Task: estimate the r²SCAN+rVV10 result for C11H12N2O2 [P21].
Answer: hull distance 146 meV atom⁻¹, E_coh 4.97 eV per atom and density ρ 1.43 g cm⁻³

Task: estimate the r²SCAN+rVV10 result for Sr2RhPd3Bi4 [P-4m2].
Answer: unscreened free-electron (Drude) plasma energy 4.08 eV, lowest unscreened intraband plasma energy over electric-field directions 1.64 eV, energy of the lowest plasmon mode 10.98 eV, plasmonic figure of merit −ε′/ε″ at 633 nm 0.58, fraction of incident sunlight absorbed by an opaque specimen 41 % and daylight transmission at 10 nm thickness 49 %

Task: estimate the r²SCAN+rVV10 result for Rb2SiBr6 [Fm-3m].
Answer: rubidium electric field gradient (V_zz) 0.00 ×10²¹ V/m², silicon electric field gradient (V_zz) 0.00 ×10²¹ V/m², bromine electric field gradient (V_zz) 41.0 ×10²¹ V/m², η of the EFG at Br 0.00, Br quadrupolar coupling constant C_Q (absolute value) 306 MHz and highest NQR transition frequency for Br 153 MHz

Q: What does DFT (r2SCAN) give for InRuO4 [P2_1/c]?
A: The Ru quadrupolar coupling constant C_Q (absolute value) is 81.3 MHz and the highest NQR transition frequency for Ru is 23.9 MHz.